Calculated properties

Br9 Cs3 Li1 Pu2 (P-3m1, #164) | r2SCAN+U | average Bader charge of Cs 0.88 e | average Bader charge of Li 0.92 e | average Bader charge of Pu 1.72 e | average Bader charge of Br -0.78 e
Ba4 Ir3 O10 (P21/c, #14) | r²SCAN | average Bader charge of Ba 1.61 e | average Bader charge of Ir 1.63 e | average Bader charge of O -1.13 e
C12H20Cl2ORuS (P-1, #2) | r2SCAN+rVV10 | average Bader charge of Ru 0.89 e | average Bader charge of H 0.07 e | average Bader charge of C -0.08 e | average Bader charge of O -1.35 e | average Bader charge of S 1.34 e | average Bader charge of Cl -0.62 e
C4 K1 N4 Tl1 (I41/a, #88) | r²SCAN | average Bader charge of K 0.91 e | average Bader charge of Tl 1.32 e | average Bader charge of C 0.82 e | average Bader charge of N -1.38 e
Fe1 Pt3 (C2/m, #12) | r²SCAN | average Bader charge of Fe 0.90 e | average Bader charge of Pt -0.30 e
Au1 Sr5 Zn4 (P4/mmm, #123) | r²SCAN | average Bader charge of Sr 1.25 e | average Bader charge of Au -1.45 e | average Bader charge of Zn -1.20 e
Au5 Sr1 Y4 (P4/mmm, #123) | r²SCAN | average Bader charge of Sr 1.33 e | average Bader charge of Y 1.74 e | average Bader charge of Au -1.66 e
Al2 Mg1 Ni1 (Pnma, #62) | r²SCAN | average Bader charge of Mg 1.58 e | average Bader charge of Ni -3.62 e | average Bader charge of Al 1.02 e
Ni7 Ti1 (P-6m2, #187) | r²SCAN | average Bader charge of Ti 1.43 e | average Bader charge of Ni -0.20 e
In5 La1 Sc4 (P4/mmm, #123) | r²SCAN | average Bader charge of La 1.08 e | average Bader charge of Sc 1.33 e | average Bader charge of In -1.28 e
Ag1 Cl6 K1 Sn2 (P1, #1) | r2SCAN+rVV10 | average Bader charge of K 0.87 e | average Bader charge of Ag 0.62 e | average Bader charge of Sn 1.29 e | average Bader charge of Cl -0.68 e
F5 O1 Rb3 Ru1 (I4mm, #107) | r²SCAN | average Bader charge of Rb 0.91 e | average Bader charge of Ru 1.99 e | average Bader charge of O -0.94 e | average Bader charge of F -0.75 e